DFT results

Compound & Space group & Case & Theory & Remark & E_surf [J/m2] \\
\hline
LaAg₅Zn₇ & C2 & (100) surface, 9.1 Å film & HSE06 hybrid DFT & doubtful: it includes the strain energy of another functional's geometry & 1.00 \\
Y2AgSe & Cmcm & (001) surface, 8.3 Å film & MS-PBEl & doubtful: it includes the strain energy of another functional's geometry & 0.98 \\
Cs₂SeCl₆ & Fm3̄m & (110) surface, 3.6 Å film & r2SCAN meta-GGA & - & 0.14 \\
Pd₃Au₃Ag & P6₃/m & (101̄0) surface, 12.9 Å film & PET-OMat-S (machine-learned potential) & - & 1.10 \\
LaYO₂ & R3̄m & (112̄0) surface, 13.4 Å film & HSE12s & doubtful: it includes the strain energy of another functional's geometry & 0.85 \\
CrPd₄ & I4/m & (001) surface, 3.9 Å film & DFT (PBEsol) & not the ground state & 1.92 \\
TaMoNiAl & F4̄3m & (110) surface, 4.3 Å film & r2SCAN+rVV10 & - & 2.38 \\
RbAgO₂ & Cmcm & (100) surface, 9.3 Å film & r2SCAN meta-GGA & - & 0.21 \\
ZrCo₂P₂ & P3̄m1 & (112̄0) surface, 5.4 Å film & MS-PBEl & doubtful: it includes the strain energy of another functional's geometry & 1.92 \\
HfMoGe & Pnma & (001) surface, 16.5 Å film & optB86b-vdW & doubtful: it includes the strain energy of another functional's geometry & 2.40 \\
BaYPd₂Ga₂ & P3̄m1 & (112̄0) surface, 6.8 Å film & PET-MAD-S 1.6 (machine-learned potential) & - & 1.04 \\
Ca₃Pd₂Au₇ & C2/m & (100) surface, 9.0 Å film & PET-MAD-S 1.6 (machine-learned potential) & - & 0.97 \\